According to HSE06 on r2SCAN geometries, the recoil ejection of Hf from the surface of amorphous HfO2 with 6.7 OH per nm², then with OH replaced by Br at 3.3 per nm² (θ = 0° kick along the outward normal to Hf, anchored by 5 Hf-O and 2 Hf-Br bonds, 3.55 Å below the highest atom, 1.19 nm² cell, 0 K) (remark: not checked against measurements; a learned potential made the glass) has a frozen-atom removal energy (to take neutral Hf far away with every atom frozen) of 23.89 eV. At the r2SCAN meta-GGA level, the recoil ejection of F from the surface of Cl-terminated Si(111) (initially one Cl per surface Si) with 7.8 Cl atoms per nm² replaced by F (1.15 nm² slab at 0 K, outermost F launched along the outward normal, 1 bond to substrate Si) (remark: this method missed its lab check on differences between elements' cohesive energies) shows a frozen-atom removal energy (to take neutral F far away with every atom frozen) of 5.72 eV.